Computed values

Within r2SCAN meta-GGA, Mg2NbN3 (I4/m) is found to have a static dielectric constant of 8.3. Within the RPA on formation and cohesion (on r²SCAN's orbitals), tetragonal La₂Sn₂Te (I4/mmm) (remark: from white Sn) is found to have a formation energy from exact exchange plus RPA correlation (EXX+RPA) of -1.12 eV per atom. monoclinic K₂Se₂O₇ (C2/c) was studied in HSE06 hybrid DFT, where its theoretical band-gap energy equals 5.46 eV. orthorhombic ClF (Cmc2₁) was studied in rev-vdW-DF2, where its net spin moment equals 0.00 μ_B/atom. trigonal Co₃Au₂O₆ (P-3m1) was studied in r²SCAN+U, where its maximum local magnetic moment equals 0.20 Bohr magnetons, its magnetisation μ0M equals 0.04 T, its absolute spin polarisation at the Fermi level equals 8 % and its magnetic energy difference ΔE = E_other − EFM (lowest-energy other order) equals 7.3 meV per magnetic atom. triclinic RbNaCoMnSe₃ (P-1) was studied in r2SCAN meta-GGA, where its maximum local magnetic moment equals 4.10 Bohr magnetons, its magnetisation μ0M equals 0.00 T and its magnetic energy difference ΔE = E_other − EFM (lowest-energy other order) equals -196 meV per magnetic atom. Within r2SCAN meta-GGA, Sr3Fe2CoZn3As6 (Pmmn) is found to have a calculated density of 5.78 g cm⁻³, a formation energy with respect to competing phases of 58 meV per atom and a cohesive energy of 3.42 eV per atom. Within r²SCAN+rVV10, orthorhombic LaAsS (Pnma) is found to have a compression modulus of 79 GPa.